First-principles data

crystal, space group, case, functional, remark, result
W4Mo, "R-3m, No. 166", "+2% (0001) biaxial strain, out-of-plane dimension fixed", GGA-PBEsol, without LO-TO splitting, maximum zone-center phonon frequency (no LO-TO splitting) 228 cm⁻¹
MgSnSiO5, Amm2, +1.6% uniaxial strain along [001], rigid-ion Morse (force field), -, total energy per atom referenced to zero strain 1.432 meV atom⁻¹; stress along the uniaxial loading direction (positive for tension) 2.494 GPa
RuCoIr2Si8, "P2/m, No. 10", cell parameters taken from RuCoNi2Si8, revPBE, -, DOS within ~0.4 eV of EF 0.354 states/eV per atom
KBiRu2O6, "Imm2, No. 44", under uniaxial strain of -4.5% in the [001] direction, rSCAN, -, DOS within ~0.2 eV of EF 0.268 states/eV per atom; spin polarization P close to the Fermi level -98.31 %; maximum spin magnetic moment on a single atom 1.408 μ_B
La2MnAlO6, "R-3, No. 148", -, GGA-PBEsol, -, magnetic moment 0.4 μB per atom
TaSn3Se8, P2/m, +1% biaxial strain in the (010) plane, PBE+D3(BJ), -, DOS within ~0.4 eV of EF 0.239 states/eV per atom; total energy per atom referenced to zero strain 1.245 meV atom⁻¹; average in-plane stress (σxx + σyy)/2 (tensile > 0) 0.789 GPa
MgLuIn3Tl3, "P-4m2, No. 115", -0.5% biaxial strain parallel to (001), GGA-PBEsol, -, strain component in the direction normal to (001) 0.711 %
CaMn2Pb2, "I4/mmm, No. 139", (100)-layered antiferromagnetic order, GGA-PBE, -, atomic volume 25 Å3/atom
Zn4ZrSb2As2, "P4/mmm, No. 123", +3% biaxial strain parallel to (001), PET-OMAD-S (machine-learned potential), -, atomic volume 23 Å3/atom
V10Sn3Si3, P-62m, -2.4% biaxial strain in the (10-10) plane, r²SCAN, -, DOS within ~0.4 eV of EF 0.734 states/eV per atom; average in-plane stress (σxx + σyy)/2 (tensile > 0) -7.033 GPa
Ni3Ag3Sn2, "Pmm2, No. 25", -, MACE-MPA-0 (machine-learned potential), -, K0 99 GPa
Ba3ZnP2S, "P4/mmm, No. 123", at a pressure of 1.5 GPa, PBE+D3(BJ), -, frequency of the lowest Γ-point optical mode (negative values denote imaginary frequencies) 16.52 cm⁻¹